Computed values

Calculations on the Pt_Se⁰ defect (site 3 of 4) in TiSnPt₂Se₈ (C2/m, monoclinic) (24-atom supercell, referenced to the pure elements) with rev-vdW-DF2 (remark: doubtful: it includes the strain energy of another functional's geometry) yield a formation enthalpy of 1.12 eV.
With DFT (PBEsol), we obtain for the V_La⁰ defect in La₂Zn₅Al₃ (P4̄m2, tetragonal) (40-atom supercell, referenced to the pure elements) a formation enthalpy of 4.09 eV.
Calculations on a neutral Kr interstitial in Sr2Rh4CuSb3 (P-4m2) (30-atom cell, from the pure elements) with HSE06 hybrid DFT (remark: doubtful: it includes the strain energy of another functional's geometry) yield a formation enthalpy of 5.56 eV.
With PET-MAD-S 1.6 (machine-learned potential), we obtain for the Mo_Ta⁰ defect in TaNb₂W₄Mo (Pmmm, orthorhombic) (32-atom supercell, referenced to the pure elements) a formation enthalpy of 0.06 eV.
Calculations on the V_P⁰ defect in Ba₄GeP (Fddd, orthorhombic) (24-atom supercell, referenced to the pure elements) with r2SCAN meta-GGA (remark: doubtful: it includes the strain energy of another functional's geometry) yield a formation enthalpy of 3.61 eV.
Calculations on the V_Cr⁰ defect (13-fold site) in Cr₅Ir (P4/mmm, tetragonal) (24-site supercell, μ_Cr at the Cr-rich limit) with SCAN+rVV10 (remark: doubtful: it includes the strain energy of another functional's geometry) yield a formation enthalpy of 1.13 eV.
Calculations on the Hf_Ni⁰ defect in HfNi₄Si₂ (P4₂/mnm, tetragonal) (28-atom supercell, referenced to the pure elements) with DFT (PBEsol) yield a formation enthalpy of 1.10 eV.
Calculations on the P_As⁰ defect (site 2 of 2) in Ga₃PAs₂ (C222₁, orthorhombic) (24-atom supercell, referenced to the pure elements) with HSE06 hybrid DFT (remark: doubtful: it includes the strain energy of another functional's geometry) yield a formation enthalpy of -0.08 eV.
With DFT (PBEsol), we obtain for a neutral Co vacancy (14-fold site) in Ti4Co3Pd (R-3m) (32-atom cell, from the pure elements) a formation enthalpy of 1.23 eV.
With PET-OMat-S (machine-learned potential), we obtain for a neutral Ni vacancy (site 1 of 4) in Sc3Ni8Sn (Cm) (36-atom cell, from the pure elements) a formation enthalpy of 1.30 eV.
Calculations on the Liᵢ⁰ defect in Ag₂CuInS₄ (I4̄, tetragonal) (32-atom supercell, referenced to the pure elements) with r2SCAN meta-GGA yield a formation enthalpy of -2.19 eV.
Calculations on the Snᵢ⁰ defect in Hf₄SnC₂As (P6̄m2, hexagonal) (32-atom supercell, referenced to the pure elements) with MS0 (remark: doubtful: it includes the strain energy of another functional's geometry) yield a formation enthalpy of 5.18 eV.